HSE06 run on oxygen interstitial (O_i) in the vicinity of the SiO2–4H-SiC(11-20) interface, 1.7 Å into the 4H-SiC from interface 2, bonded to 3 Si at charge +2, bonded to 1 C + 1 Si at charge -2 (remark: one site in one model; a metastable level; includes a wider rearrangement of the stack; this method missed its lab check) finished: vertical -1-to--2 level measured from the valence band maximum of 4H-SiC = 3.49 eV, reorganisation energy released in charge state -2 after vertical charge transition from -1 = 0.53 eV, vertical -2-to--1 level measured from the valence band maximum of 4H-SiC = 2.34 eV, reorganisation energy released in charge state -1 after vertical charge transition from -2 = 0.62 eV, total mass-weighted displacement, -1/-2 = 1.2 amu^½ Å